DFT results

crystal  symmetry  functional  remark  ΔH_f [eV atom⁻¹]
Ga4Sb3Bi  Cc  r²SCAN+D4  doubtful: it includes the strain energy of another functional's geometry  -0.1
ScGa2AlO6  P4/mmm  GGA-PBE  doubtful: it includes the strain energy of another functional's geometry  -1.5